compound, space group, system, method, remark, result
CdZnSeTe, #9, -, HISS, -, computed minimum direct band gap 2.051 eV
Y4Ni3Bi8, #115, "neutral Bi-on-Ni antisite defect (Bi_Ni) (site 3 of 3), 30-atom host supercell", r2SCAN, doubtful, density of electronic states g(E) within roughly 0.4 eV on either side of the Fermi level 0.479 states/eV per atom